{"compound": "TiC(100) (bare) versus OH-terminated a-SiO2 at 4.1 per nm²", "system": "initial uptake of Mo(CO)6 with no inhibitor, under 10 Pa of precursor", "method": "transition-state theory on r2SCAN+rVV10 (no better than guessing on published processes)", "remark": "this method missed its lab check on sticking probabilities; first steps on ideal surfaces, not a film's selectivity; one patch of a glass that a learned potential made; the limits are for a further step that takes 1 s or no time; the slab has a lower form; this approach missed its lab check on selectivity; uptake on TiC(100) may be too low", "lower bound on log₁₀(r_TiC(100)/r_SiO2) at 250 °C": 4.1, "lower bound on log₁₀(r_TiC(100)/r_SiO2) at 350 °C": 0.8, "upper limit of lg(R_TiC(100)/R_SiO2) at T = 250 °C": 8.8, "upper limit of lg(R_TiC(100)/R_SiO2) at T = 350 °C": 7.8}